Calculated properties

orthorhombic ScHg2RbTe4 (I222) by DD-RSH-CAM → theoretical band gap 2.38 eV